O on C's site next to a vacancy of C in 3C-SiC [F-43m] (in its lowest form at each charge) was studied in DD-r²SCAN (remark: not checked against measurements), where its minimum eigenvalue of the elastic dipole tensor P(q = +2), electron chemical potential at the VBM (positive for a defect that expands the host) equals -21.6 eV, its median eigenvalue of P_ij for q = +2 and E_F = E_v (positive = lattice expansion) equals -7.8 eV and its highest principal component of the elastic dipole tensor, P_max (charge state +2, Fermi level at the valence band maximum, positive for expansion of the host) equals 21.1 eV.
A vacancy on the O sublattice neighboring a S atom occupying an O lattice site in ferroelectric orthorhombic hafnia (in the lowest form on its migration path) was studied in DFT-r2SCAN (remark: a rival form or path lies close; not checked against measurements), where its minimum eigenvalue of the elastic dipole tensor P(q = +2), electron chemical potential at the VBM (positive for a defect that expands the host) equals 9.6 eV, its median eigenvalue of P_ij for q = +2 and E_F = E_v (positive = lattice expansion) equals 19.6 eV and its highest principal component of the elastic dipole tensor, P_max (charge state +2, Fermi level at the valence band maximum, positive for expansion of the host) equals 24.5 eV.
B on Si's site next to Zn on Si's site in diamond cubic Si [Fd-3m] (in its lowest form at each charge) was studied in DD-r²SCAN (remark: the spin is unsure), where its lowest principal elastic dipole moment at charge 0 (positive sign: defect expands the lattice) equals -7.8 eV, its intermediate eigenvalue of the elastic dipole tensor in charge state 0 (positive for lattice expansion) equals -6.3 eV and its maximum eigenvalue of the elastic dipole tensor P_ij for q = 0 (positive = expansive) equals -0.8 eV.